Ag2Te3 (Fdd2, orthorhombic) by r2SCAN+rVV10 => plasma frequency along the a axis 3.51 eV, plasma frequency for light polarized along b 2.88 eV, plasma energy along the c direction 1.96 eV, largest principal value of the plasma frequency tensor 3.51 eV
Tc3Tl2S2 (C2/m) by r2SCAN+rVV10 => plasma frequency along the a axis 2.40 eV, plasma frequency for light polarized along b 3.15 eV, plasma energy along the c direction 1.32 eV, largest principal value of the plasma frequency tensor 3.15 eV
LiSn4S8 (R-3m) by r2SCAN+rVV10 => plasma frequency along the a axis 2.62 eV, plasma frequency for light polarized along b 2.62 eV, plasma energy along the c direction 1.27 eV, largest principal value of the plasma frequency tensor 2.62 eV
Tl2Sb3Te6 (R-3m, rhombohedral) by r2SCAN+rVV10 => plasma frequency along the a axis 2.49 eV, plasma frequency for light polarized along b 2.49 eV, plasma energy along the c direction 2.04 eV, largest principal value of the plasma frequency tensor 2.49 eV
Sb3Te2 (P-3m1, trigonal) by r2SCAN => plasma frequency along the a axis 0.66 eV, plasma frequency for light polarized along b 0.66 eV, plasma energy along the c direction 0.40 eV
SnTaS2 (P6_3/mmc, hexagonal) by r2SCAN+rVV10 => plasma frequency along the a axis 4.99 eV, plasma frequency for light polarized along b 4.99 eV, plasma energy along the c direction 2.51 eV, largest principal value of the plasma frequency tensor 4.99 eV
indium antimony telluride (Immm, orthorhombic) by r2SCAN+rVV10 => plasma frequency along the a axis 5.69 eV, plasma frequency for light polarized along b 6.29 eV, plasma energy along the c direction 5.45 eV, largest principal value of the plasma frequency tensor 6.29 eV
alpha-PdSn2 by r2SCAN+rVV10 => plasma frequency along the a axis 5.47 eV, plasma frequency for light polarized along b 5.47 eV, plasma energy along the c direction 3.76 eV, largest principal value of the plasma frequency tensor 5.47 eV
K3Hg4F12 (Pm, monoclinic) by r2SCAN+rVV10 => plasma frequency along the a axis 1.66 eV, plasma frequency for light polarized along b 2.00 eV, plasma energy along the c direction 1.62 eV, largest principal value of the plasma frequency tensor 2.00 eV
NaNb2O4 (Pbcm) by r2SCAN => plasma frequency along the a axis 1.31 eV, plasma frequency for light polarized along b 0.11 eV, plasma energy along the c direction 1.32 eV
In11S16 (P-4m2) by r2SCAN+rVV10 => plasma frequency along the a axis 2.13 eV, plasma frequency for light polarized along b 2.13 eV, plasma energy along the c direction 1.78 eV, largest principal value of the plasma frequency tensor 2.13 eV
NiAs-type nickel monotelluride (P6_3/mmc, hexagonal) by r2SCAN+rVV10 => plasma frequency along the a axis 5.28 eV, plasma frequency for light polarized along b 5.28 eV, plasma energy along the c direction 6.45 eV, largest principal value of the plasma frequency tensor 6.45 eV
Pt2AsSe (P-6m2, hexagonal) by r2SCAN+rVV10 => plasma frequency along the a axis 5.87 eV, plasma frequency for light polarized along b 5.87 eV, plasma energy along the c direction 7.60 eV, largest principal value of the plasma frequency tensor 7.60 eV
Ac4P3S (Cmmm) by r2SCAN+rVV10 => plasma frequency along the a axis 3.37 eV, plasma frequency for light polarized along b 3.33 eV, plasma energy along the c direction 3.38 eV, largest principal value of the plasma frequency tensor 3.38 eV
Zr2Co2Zn (Immm, orthorhombic) by r2SCAN+rVV10 => plasma frequency along the a axis 4.07 eV, plasma frequency for light polarized along b 2.33 eV, plasma energy along the c direction 3.02 eV, largest principal value of the plasma frequency tensor 4.07 eV
In3Se2S2 (C2/m) by r2SCAN+rVV10 => plasma frequency along the a axis 1.88 eV, plasma frequency for light polarized along b 4.13 eV, plasma energy along the c direction 4.11 eV, largest principal value of the plasma frequency tensor 4.13 eV
shandite-type Rh3In2S2 by r2SCAN+rVV10 => plasma frequency along the a axis 3.11 eV, plasma frequency for light polarized along b 3.11 eV, plasma energy along the c direction 3.08 eV, largest principal value of the plasma frequency tensor 3.11 eV
zirconium pentatelluride (Cmcm, orthorhombic) by r2SCAN => plasma frequency along the a axis 0.94 eV, plasma frequency for light polarized along b 0.15 eV, plasma energy along the c direction 0.87 eV, r2SCAN mean in-plane plasma frequency ωp,∥ 0.901 eV
CuIn4 (Im-3m, cubic) by r2SCAN+rVV10 => plasma frequency along the a axis 8.19 eV, plasma frequency for light polarized along b 8.19 eV, plasma energy along the c direction 8.19 eV, largest principal value of the plasma frequency tensor 8.19 eV
HgSnSe (Cmme, orthorhombic) by r2SCAN+rVV10 => plasma frequency along the a axis 3.97 eV, plasma frequency for light polarized along b 3.08 eV, plasma energy along the c direction 2.90 eV, largest principal value of the plasma frequency tensor 3.97 eV
parkerite-type Ni3Bi2S2 by r2SCAN+rVV10 => plasma frequency along the a axis 4.12 eV, plasma frequency for light polarized along b 3.91 eV, plasma energy along the c direction 3.95 eV, largest principal value of the plasma frequency tensor 4.18 eV
In2SbSe (P4/mmm, tetragonal) by r2SCAN+rVV10 => plasma frequency along the a axis 5.88 eV, plasma frequency for light polarized along b 5.88 eV, plasma energy along the c direction 5.78 eV, largest principal value of the plasma frequency tensor 5.88 eV
CuHg2Te3 (Imm2) by r2SCAN+rVV10 => plasma frequency along the a axis 3.31 eV, plasma frequency for light polarized along b 3.09 eV, plasma energy along the c direction 3.21 eV, largest principal value of the plasma frequency tensor 3.31 eV
Sc4Ru3Ga (R-3m) by r2SCAN+rVV10 => plasma frequency along the a axis 3.94 eV, plasma frequency for light polarized along b 3.94 eV, plasma energy along the c direction 3.79 eV, largest principal value of the plasma frequency tensor 3.94 eV